Al3NPAs (11-20) [P3m1] (3.7 Å film) was studied in DFT-PBEsol, where its surface energy equals 0.35 J/m2.
In the lab, PdTe2 (P-3m1) shows a = 4.03, c = 5.12 Å (CdI2 type (C6)) and a density of 8.33 g/cm³ (Cd(OH)2 (C6) type, single crystal, pycnometry). merenskyite (palladium ditelluride) was studied in DFT-PBE, where its lattice constant a equals 4.089 Å, its lattice constant c equals 5.204 Å, its density equals 7.970 g/cm³, its mean distance to the nearest neighbour equals 2.729 Å and its shortest distance between two atoms equals 2.729 Å.
MnP-type chromium phosphide (001) (8.9 Å film) was studied in DFT-PBE (remark: doubtful), where its work function equals 4.95 eV.
Te replacing P (TeP) in 2H-aluminum phosphide (1 in 18) was studied in DFT (LDA) (remark: doubtful: it includes the strain energy of another functional's geometry), where its substitution energy equals 1.54 eV.